Computed values

Calculations on an O atom (neighbours Ga at 1.85 Å (which has 3 O), Zn at 1.94 Å (4 O), In at 2.12 Å (6 O); 2.89 Å from the defect) at an O vacancy (charge 0; the missing O was bonded to 1 In, 1 Ga and 1 Zn; nearest metals Ga at 1.6 Å, In at 1.8 Å, Zn at 1.9 Å, Zn at 3.1 Å and Zn at 3.1 Å) in low-density amorphous InGaZnO4 (5.53 g/cm³) (1 eV broadening, energy scale calibrated to ZnO's measured peak) with LAK with a full core hole on r2SCAN geometries (remark: such values missed their lab check; a learned potential made the glass; includes a lasting rearrangement of the glass) yield an onset of the O K-edge absorption (where the cross-section reaches 0.25 Mb) of 531.56 eV, a centroid of the O K-edge absorption (over 528 to 548 eV) of 538.60 eV, a peak energy of the O K-edge absorption (1st of 4 peaks) of 533.2 eV, a peak energy of the O K-edge absorption (2nd of 4 peaks) of 535.8 eV, a peak energy of the O K-edge absorption (3rd of 4 peaks) of 540.2 eV and a peak energy of the O K-edge absorption (4th of 4 peaks) of 544.4 eV.
With transition-state theory on RPBE//r2SCAN+rVV10, we obtain for the etch step (*O)2Si(OH)2 + H2O(g) → (*O)Si(OH)3 + *OH (H2O breaking the Si-O back bond, with a neighbouring group of the surface as the proton's relay; once the site has reacted with 1 H2O) on amorphous SiO2 with 4.1 OH per nm² (at the Si that starts bonded to O at 1.61, O at 1.63, O at 1.63 and O at 1.63 Å, whose 1.63 Å bond breaks, 1.45 nm² cell) (remark: r2SCAN+rVV10 missed its lab check on barriers; one patch of a glass that a learned potential made; one site of one small amorphous model; the surface is metastable, as it has a lower form) a log10 of the rate of crossing the barrier in s⁻¹ (from the gas at 1 Torr, per free site, 25 °C) of -26.9, a log10 of the rate of crossing the barrier in s⁻¹ (from the gas at 1 Torr, per free site, 250 °C) of -14.9, a log10 of the rate of crossing the barrier in s⁻¹ (from the gas at 1 Torr, per free site, 600 °C) of -8.5, a log10 of the rate constant of crossing the barrier in s⁻¹ (from the adsorbed state, 25 °C) of -20.1 and a log10 of the rate constant of crossing the barrier in s⁻¹ (from the adsorbed state, 250 °C) of -6.6.
Calculations on the Wulff shape of polar orthorhombic (Pca21) HfO2 (polar axis c, bare, built from the faces (001), (010), (011), (100), (101), (110), (111)) with r2SCAN+rVV10 (remark: not checked against measurements) yield an area share of the (111) faces of 84 %, an area share of the (100) faces of 7 %, an area share of the (010) faces of 4 %, an area share of the (001) faces of 2 %, an area share of the (110) faces of 0.0 % and an area share of the (011) faces of 3 %.
With RPBE//r2SCAN+rVV10, we obtain for the reaction Ga(CH3)2* + H* → GaCH3* + CH4(g) (elimination from an adsorbed fragment; the group's CH3 leaves with the other site's H) at two bonded surface atoms (Ga-H and N-Ga(CH3)2) on otherwise clean GaN(10-10) (1.32 nm² cell) (remark: not checked against measurements) a reaction energy (to the separated products) of 0.18 eV, a reaction energy (to the adsorbed products, before desorption) of 0.32 eV and a desorption energy of the gaseous product of -0.14 eV.
Calculations on a complex of a missing Al atom and C on the N site (v(Al)–C(N)) in wurtzite aluminium nitride (space group P6_3mc) (in its lowest form at each charge) with DD-r2SCAN (remark: the pair may not be bound; its two charges lie on unlike sites or axes; not checked against measurements) yield a transition level above valence band (-2/-3) of 3.58 eV, a pressure coefficient of the transition level's height above the valence band (-2/-3) of 19 meV/GPa and a pressure coefficient of the transition level's depth below the conduction band (-2/-3) of 24 meV/GPa.
With transition-state theory on rev-vdW-DF2//r2SCAN+rVV10, we obtain for the reaction O-H* + MoOCl4 → O-MoOCl3* + HCl at a full inhibitor layer of butylphosphonic acid (bound by BuPO3H2 + OH* → PC4H10O3* + H2O; 5.4 per nm²) on amorphous Al2O3 with 7.2 OH/nm² (1.11 nm² cell, gas at 10 Pa) (remark: not checked against measurements; from a constrained structure, not a true saddle; one patch of a glass that a learned potential made; the final products' energy is unknown; the reference layer relaxed to a lower form; the slab has a lower form; with estimated vibrations) a log10 of the net rate per site in s⁻¹, ignoring competing reactions (250 °C) of -83.5, a log10 of the net rate per site in s⁻¹, ignoring competing reactions (400 °C) of -65.0 and a log10 of the net rate per site in s⁻¹, ignoring competing reactions (550 °C) of -53.2.